{"formula": "zirconium boride", "sg": "P6/mmm, #191", "case": "Ge impurity, element-rich limits at μ_i = μ_i(pure element) or where a vacancy formation energy reaches zero, other compounds neglected", "xc": "r²SCAN", "remark": "this method missed its lab check; may not be converged with the cell's size; this route is in doubt", "equilibrium activation energy of diffusion by Zr vacancies, from its most stable site (Zr-rich) [eV]": 13.83, "equilibrium activation energy of diffusion by Zr vacancies, from its most stable site (B-rich) [eV]": 5.83}
{"formula": "zirconium monocarbide", "sg": "Fm-3m, #225", "case": "Sb impurity, element-rich limits at μ_i = μ_i(pure element) or where a vacancy formation energy reaches zero, other compounds neglected", "xc": "PBEsol on r2SCAN geometries", "remark": "the same calculation in r2SCAN missed its lab check; this route is in doubt", "equilibrium activation energy of diffusion by Zr vacancies, from its most stable site (Zr-rich) [eV]": 11.67, "equilibrium activation energy of diffusion by Zr vacancies, from its most stable site (C-rich) [eV]": 9.15}